hydroxylated anatase TiO2(001), with 4.7 terminal OH per nm², Ti atom (in F2HOTi; bonded to 2 F and O, and to 2 O of the surface) of the adsorbed product of the step O-TiF3* + H2O → O-TiF2(OH)* + HF (earlier: TiF4 binds at O-H and loses F as HF), coverage 0.78 per nm²
functional: r2SCAN+rVV10
remark: the real surface's full reconstruction is left out; the product may have lower forms
shortest Ti–F bond length: 1.76 Å
maximum bond distance r_max(Ti–F): 1.82 Å
r(Ti-O): 1.93 Å
d_min(Ti_ads–O_surf): 1.80 Å
maximum bond length r_max(Ti–O_surf): 2.00 Å
height above the topmost non-hydrogen atom of the adsorbate-free surface: 1.0 Å